First-principles data

Compound; Space group; Case; Method; Remark; Result
Ta2NbSi6; No. 21; +1.2% uniaxial strain along [010]; PET-MAD-S 1.6 (machine-learned potential); -; "E(ε) − E(0) 1.858 meV atom⁻¹; σ_uniaxial (tensile > 0) 3.512 GPa"
TiVO4; No. 65; +3% uniaxial strain along [001]; PET-OMat-S (machine-learned potential); -; "E(ε) − E(0) 7.291 meV atom⁻¹; σ_uniaxial (tensile > 0) 7.472 GPa"
Y3AlO6; No. 8; -1.2% biaxial strain in the (001) plane; PET-OMAD-S (machine-learned potential); -; "E(ε) − E(0) 2.556 meV atom⁻¹; mean in-plane stress σ∥ (positive = tensile) -2.542 GPa"
CdGa2O4 spinel; -; +1% biaxial strain in the (001) plane; r²SCAN; -; "E(ε) − E(0) 1.152 meV atom⁻¹; mean in-plane stress σ∥ (positive = tensile) 1.535 GPa"
Mg3As2; No. 224; +2.4% biaxial strain in the (001) plane; SCAN; -; "E(ε) − E(0) 8.893 meV atom⁻¹; mean in-plane stress σ∥ (positive = tensile) 2.567 GPa"
Se; No. 152; -2.4% biaxial strain in the (0001) plane; PBE+D3; -; "E(ε) − E(0) 4.085 meV atom⁻¹; mean in-plane stress σ∥ (positive = tensile) -0.801 GPa"
GeSnS2Se2; -; freestanding sheet, -1.2% biaxial strain in its plane; PET-OMAD-S (machine-learned potential); -; "E(ε) − E(0) 3.259 meV atom⁻¹; avg. in-plane σ2D (tension > 0) -1.189 N/m"
InGaP2; No. 156; +2% uniaxial strain along [0001], other dimensions held; GFN1-xTB (tight binding); -; "E(ε) − E(0) 4.320 meV atom⁻¹; σ_uniaxial (tensile > 0) 2.816 GPa"
GeSc2Se2Te2; No. 160; +3% biaxial strain in the (0001) plane, other dimensions held; rVV10; doubtful; E(ε) − E(0) 15.05 meV atom⁻¹
alpha-quartz SiO2; No. 154; +1% uniaxial strain along [0001]; PBEsol; -; "E(ε) − E(0) 0.273 meV atom⁻¹; σ_uniaxial (tensile > 0) 0.911 GPa"
wurtzite LiF; No. 186; +2% biaxial strain in the (0001) plane, other dimensions held; WC; -; "E(ε) − E(0) 2.860 meV atom⁻¹; mean in-plane stress σ∥ (positive = tensile) 2.301 GPa"
HfSeS; P-3m1; -1.5% biaxial strain in the (0001) plane; PBE+D3(BJ); -; "E(ε) − E(0) 4.535 meV atom⁻¹; mean in-plane stress σ∥ (positive = tensile) -2.121 GPa"